First-principles data

Calculations on an isolated sheet of HgPF6Br (P1) (1 ML) with HSE06+D3 yield a calculated band gap of 3.84 eV. With HSE06, we obtain for a neutral O vacancy (site 11 of 12) in PbBi3Fe3TiO12 (P1) (40-atom cell) (remark: not the ground state) a calculated widest band gap in the vicinity of the Fermi level of 1.894 eV, a calculated E_LUMO − E_HOMO of 1.894 eV, a net spin magnetisation per cell of 28 μ_B and a largest local magnetic moment (spin contribution) of 4.002 μ_B. Calculations on the (001) MnP-type NiSi surface (Pnma) (slab thickness = 11.0 Å) with r2SCAN+rVV10 yield a DOS within ~0.2 eV of EF of 0.348 states/eV per atom. Calculations on the (101) Fe3B2 surface (P4/mbm) (slab thickness = 6.3 Å) with PBEsol yield an average distance from each atom to its closest neighbor of 1.968 Å, a film thickness t from the outermost nuclear positions of 5.529 Å and a minimum interatomic distance of 1.776 Å. With LDA+U, we obtain for Mg substituting for Ti in tetragonal BaTiO3 (P4mm) (25% Mg) a net spin magnetisation per cell of 1.901 μ_B and a largest local magnetic moment (spin contribution) of 0.182 μ_B. Calculations on Sc2Al3Ge2 (C2/m) with MACE-MPA-0 (machine-learned potential) yield a frequency of the lowest Γ-point optical mode (negative values denote imaginary frequencies) of 103.8 cm^-1. With TM, we obtain for a hafnium-for-zirconium substitution in ZrPd4Al3 (R-3m) (substitution level 1/4) a DOS within ~0.4 eV of EF of 0.516 states/eV per atom. Calculations on Ba2Pt4InSn (P-3m1) with HSE12 (remark: doubtful) yield a DOS within ~0.2 eV of EF of 0.380 states/eV per atom. Calculations on the (001) CaSe2O5 surface (C2/c) (slab thickness = 13.4 Å) with HISS yield a calculated direct gap Eg,dir of 5.643 eV. Calculations on Rb4CdZnSn2 (C2/m) with r²SCAN yield a lattice parameter a of 8.571 Å, a cell length b of 11.38 Å and a c-axis length of 6.692 Å. Calculations on the (100) Pt2GeSn surface (Pmmn) (slab thickness = 6.0 Å) with r2SCAN+SOC yield a work function φ of 4.71 eV. In experiments on undoped Cu2ZnSiS4 (wurtz-stannite, Pmn21), the band gap is 2.97 eV (300 K, indirect). Calculations on a rhenium-for-silicon substitution in wurtzite-stannite Cu2ZnSiS4 (substitution level 1/4) with PBEsol (remark: doubtful) yield a calculated widest band gap in the vicinity of the Fermi level of 0.455 eV. Calculations on a niobium-for-gold substitution in A15 Ta3Au (substitution level 1/8) with HSE06 yield a DOS within ~0.4 eV of EF of 0.829 states/eV per atom. Calculations on the (110) Ca3PbH2 surface (Cmcm) (slab thickness = 20.8 Å) with PBEsol yield a VBM depth below vacuum of 2.92 eV. With r2SCAN+rVV10, we obtain for the (010) La2PtSn2 surface (C2/m) (slab thickness = 9.3 Å) a DOS within ~0.2 eV of EF of 0.841 states/eV per atom. With PBEsol+DMFT, we obtain for a nitrogen-for-sulfur substitution (site 1 of 3) in VPt3S3Se5 (Cm) (N doping level: 16.7%) a largest persistent d-electron local moment in the paramagnet of 0.777 μ_B and a largest instantaneous d-electron local moment of 1.936 μ_B. Calculations on Y2Pd6B (R-3m) with PET-MAD-S 1.6 (machine-learned potential) (remark: doubtful) yield a C44 of 35.36 GPa, an isotropic Poisson ratio (VRH) of 0.398, a longitudinal sound speed in the polycrystalline material of 4.146 km s⁻¹, a polycrystalline transverse sound velocity of 1.706 km s⁻¹ and an elastic Debye temperature θD of 227.0 K. With N12, we obtain for the (100) MnCoNi2 surface (I4/mmm) (slab thickness = 3.5 Å) a work function φ of 4.18 eV. With WC, we obtain for the (110) Sc2TiAs3 surface (I4/mmm) (slab thickness = 5.3 Å) a work function φ of 3.92 eV. Calculations on Pt5Cu4 (P1) with r²SCAN yield a lattice parameter a of 4.672 Å, a cell length b of 4.675 Å and a c-axis length of 5.986 Å. Calculations on a neutral nitrogen vacancy defect in C3N (Cmmm) (simulation box of 32 atoms) with HLE16 yield a calculated E_LUMO − E_HOMO of 0.060 eV. Calculations on a neutral O interstitial in HgZnSe2 (P-4m2) (32-atom cell) with HSE06 yield a largest displacement of a host atom of 0.573 Å. Calculations on CrCo5Ga4 (P4/mmm) with PBEsol yield a lattice parameter a of 2.830 Å, a c-axis length of 14.24 Å, a calculated density of 9.107 g/cc, an average distance from each atom to its closest neighbor of 2.447 Å and a minimum interatomic distance of 2.420 Å. Calculations on a manganese-for-copper substitution in Sr3Au4Cu2 (C2/m) (substitution level 1/6) with BEEF-vdW yield a DOS within ~0.4 eV of EF of 0.445 states/eV per atom, a spin polarization ratio near the Fermi energy of -14.25 %, a net spin magnetisation per cell of 3.979 μ_B and a largest local magnetic moment (spin contribution) of 3.967 μ_B.